{"formula": "Tl2ICl", "sg": "#160", "xc": "r²SCAN + spin-orbit coupling", "VB spin splitting [meV]": 0.00, "SOC-induced conduction-band spin splitting [meV]": 230, "conduction band spin splitting parameter α_c [eV Å]": 1.4}
{"formula": "ZrH2Te", "sg": "R3m", "xc": "r²SCAN + spin-orbit coupling", "VB spin splitting [meV]": 160, "SOC-induced conduction-band spin splitting [meV]": 42}
{"formula": "Cu2ZrSeS2", "sg": "C2/m", "xc": "r²SCAN + spin-orbit coupling", "VB spin splitting [meV]": 0.00, "VB spin-splitting coefficient α [eV Å]": 0.00, "SOC-induced conduction-band spin splitting [meV]": 0.00, "conduction band spin splitting parameter α_c [eV Å]": 0.00}
{"formula": "PtSe", "sg": "#131", "xc": "r²SCAN + spin-orbit coupling", "VB spin splitting [meV]": 0.00, "VB spin-splitting coefficient α [eV Å]": 0.00, "SOC-induced conduction-band spin splitting [meV]": 0.00, "conduction band spin splitting parameter α_c [eV Å]": 0.00}
{"formula": "ZrOF2", "sg": "Pnna", "xc": "r²SCAN + spin-orbit coupling", "VB spin splitting [meV]": 0.00, "VB spin-splitting coefficient α [eV Å]": 0.00, "SOC-induced conduction-band spin splitting [meV]": 0.00, "conduction band spin splitting parameter α_c [eV Å]": 0.00}
{"formula": "Bi4V2O11", "sg": "#1", "xc": "r²SCAN + spin-orbit coupling", "VB spin splitting [meV]": 13, "VB spin-splitting coefficient α [eV Å]": 0.15, "SOC-induced conduction-band spin splitting [meV]": 390}
{"formula": "GeO2N", "sg": "#6", "xc": "r²SCAN + spin-orbit coupling", "VB spin splitting [meV]": 0.00, "SOC-induced conduction-band spin splitting [meV]": 0.00}
{"formula": "C12H12N2", "sg": "#2", "xc": "r²SCAN + spin-orbit coupling", "VB spin splitting [meV]": 0.00, "VB spin-splitting coefficient α [eV Å]": 0.00, "SOC-induced conduction-band spin splitting [meV]": 0.00, "conduction band spin splitting parameter α_c [eV Å]": 0.00}
{"formula": "Na3BP2O8", "sg": "#15", "xc": "r²SCAN + spin-orbit coupling", "VB spin splitting [meV]": 0.00, "VB spin-splitting coefficient α [eV Å]": 0.00, "SOC-induced conduction-band spin splitting [meV]": 0.00, "conduction band spin splitting parameter α_c [eV Å]": 0.00}
{"formula": "CaHPO4", "sg": "P1", "xc": "r²SCAN + spin-orbit coupling", "VB spin splitting [meV]": 0.00, "SOC-induced conduction-band spin splitting [meV]": 0.00}
{"formula": "Na2Al2SiS6", "sg": "#9", "xc": "r²SCAN + spin-orbit coupling", "VB spin splitting [meV]": 1, "SOC-induced conduction-band spin splitting [meV]": 0.00}
{"formula": "CaY2S4", "sg": "#62", "xc": "r²SCAN + spin-orbit coupling", "VB spin splitting [meV]": 0.00, "VB spin-splitting coefficient α [eV Å]": 0.00, "SOC-induced conduction-band spin splitting [meV]": 0.00, "conduction band spin splitting parameter α_c [eV Å]": 0.00}
{"formula": "Ag3IO6", "sg": "#12", "xc": "r²SCAN + spin-orbit coupling", "VB spin splitting [meV]": 0.00, "VB spin-splitting coefficient α [eV Å]": 0.00, "SOC-induced conduction-band spin splitting [meV]": 0.00, "conduction band spin splitting parameter α_c [eV Å]": 0.00}
{"formula": "K3Mo4O13F·3H2O", "sg": "P-1", "xc": "r²SCAN + spin-orbit coupling", "VB spin splitting [meV]": 0.00, "VB spin-splitting coefficient α [eV Å]": 0.00, "SOC-induced conduction-band spin splitting [meV]": 0.00, "conduction band spin splitting parameter α_c [eV Å]": 0.00}
{"formula": "Tl6SeI4", "sg": "#128", "xc": "r²SCAN + spin-orbit coupling", "VB spin splitting [meV]": 0.00, "VB spin-splitting coefficient α [eV Å]": 0.00, "SOC-induced conduction-band spin splitting [meV]": 0.00, "conduction band spin splitting parameter α_c [eV Å]": 0.00}
{"formula": "KHfS3", "sg": "#15", "xc": "r²SCAN + spin-orbit coupling", "VB spin splitting [meV]": 0.00, "VB spin-splitting coefficient α [eV Å]": 0.00, "SOC-induced conduction-band spin splitting [meV]": 0.00, "conduction band spin splitting parameter α_c [eV Å]": 0.00}
{"formula": "C26H36N4O8Zn", "sg": "#2", "xc": "r²SCAN + spin-orbit coupling", "VB spin splitting [meV]": 0.00, "VB spin-splitting coefficient α [eV Å]": 0.00, "SOC-induced conduction-band spin splitting [meV]": 0.00, "conduction band spin splitting parameter α_c [eV Å]": 0.00}
{"formula": "C13H18N4O2S", "sg": "#2", "xc": "r²SCAN + spin-orbit coupling", "VB spin splitting [meV]": 0.00, "VB spin-splitting coefficient α [eV Å]": 0.00, "SOC-induced conduction-band spin splitting [meV]": 0.00, "conduction band spin splitting parameter α_c [eV Å]": 0.00}
{"formula": "NaTi2SbO6", "sg": "#99", "xc": "r²SCAN + spin-orbit coupling", "VB spin splitting [meV]": 4, "VB spin-splitting coefficient α [eV Å]": 0.14, "SOC-induced conduction-band spin splitting [meV]": 0.00}
{"formula": "Bi14MoO24", "sg": "#87", "xc": "r²SCAN + spin-orbit coupling", "VB spin splitting [meV]": 0.00, "VB spin-splitting coefficient α [eV Å]": 0.00, "SOC-induced conduction-band spin splitting [meV]": 0.00, "conduction band spin splitting parameter α_c [eV Å]": 0.00}
{"formula": "LuPoBr", "sg": "#59", "xc": "r²SCAN + spin-orbit coupling", "VB spin splitting [meV]": 0.00, "VB spin-splitting coefficient α [eV Å]": 0.00, "SOC-induced conduction-band spin splitting [meV]": 0.00, "conduction band spin splitting parameter α_c [eV Å]": 0.00}
{"formula": "C14H14O2S", "sg": "#7", "xc": "r²SCAN + spin-orbit coupling", "VB spin splitting [meV]": 0.00, "SOC-induced conduction-band spin splitting [meV]": 0.00}
{"formula": "Ti2GeO6", "sg": "#72", "xc": "r²SCAN + spin-orbit coupling", "VB spin splitting [meV]": 0.00, "VB spin-splitting coefficient α [eV Å]": 0.00, "SOC-induced conduction-band spin splitting [meV]": 0.00, "conduction band spin splitting parameter α_c [eV Å]": 0.00}
{"formula": "K2CaCeTe4", "sg": "P2/m", "xc": "r²SCAN + spin-orbit coupling", "VB spin splitting [meV]": 0.00, "VB spin-splitting coefficient α [eV Å]": 0.00, "SOC-induced conduction-band spin splitting [meV]": 0.00, "conduction band spin splitting parameter α_c [eV Å]": 0.00}